Simulation summary

According to GGA-PBE, Cu5Zn (space group P-3m1) has a density of states within about 0.2 eV of the Fermi level of 0.295 states/eV per atom.

At the r2SCAN meta-GGA level, AuIn<sub>2</sub>Sn<sub>2</sub>Sb (space group R3m) (-1.2% biaxial strain in the (0001) plane) shows a density of states within about 0.2 eV of the Fermi level of 0.385 states/eV per atom and a mean in-plane stress, positive in tension of -0.857 GPa.

At the GGA-PBEsol level, WNb<sub>2</sub> (space group P-3m1) (+1% biaxial strain in the (0001) plane) shows a density of states within about 0.2 eV of the Fermi level of 0.869 states/eV per atom, an energy relative to the unstrained cell of 2.310 meV/atom and a mean in-plane stress, positive in tension of 2.293 GPa.

According to GGA-PBE, Ti<sub>2</sub>CS<sub>2</sub> (space group I4/mmm) (at 2 GPa) (remark: doubtful) has a density of states within about 0.2 eV of the Fermi level of 0.266 states/eV per atom.

According to r2SCAN meta-GGA, NbWCN (space group Pmm2) has a density of states within about 0.2 eV of the Fermi level of 0.105 states/eV per atom.

At the GGA-PBE level, WP2 (space group C2/m) (-1.5% uniaxial strain along [010]) shows a density of states within about 0.2 eV of the Fermi level of 0.269 states/eV per atom.

According to LDA+SOC, ZrReS<sub>4</sub> (space group P-6m2) (-0.5% biaxial strain in the (0001) plane) has a density of states within about 0.2 eV of the Fermi level of 0.611 states/eV per atom.

At the GGA-PBE level, TaNb3P4 (space group R-3m) shows a density of states within about 0.2 eV of the Fermi level of 0.746 states/eV per atom.

At the r2SCAN meta-GGA level, WTaO4 (space group I-4m2) (at 12 GPa) shows a density of states within about 0.2 eV of the Fermi level of 0.196 states/eV per atom.

At the PW91 level, VAl (space group P-6m2) (on the lattice of TiAl) shows a density of states within about 0.2 eV of the Fermi level of 0.816 states/eV per atom and a mean Fermi velocity of 3.070 10⁵ m/s.

At the DFT-LDA level, MnFe<sub>3</sub>B<sub>4</sub> (space group Pm) (+2% biaxial strain in the (001) plane) shows a density of states within about 0.2 eV of the Fermi level of 0.681 states/eV per atom, a spin polarisation near the Fermi level of -71.86 % and a largest spin moment on one atom of 1.512 μB.

According to GGA-PBEsol, MoCr<sub>2</sub>Pb<sub>6</sub> (space group C222) (remark: not the ground state; doubtful) has a density of states within about 0.2 eV of the Fermi level of 0.653 states/eV per atom, a spin polarisation near the Fermi level of 18.19 % and a largest spin moment on one atom of 3.519 μB.